{"formula": "K2N2Cl", "sg": "C2/m", "xc": "vdW-DF3-opt2", "average volume per atom [Å³ per atom]": 23.0}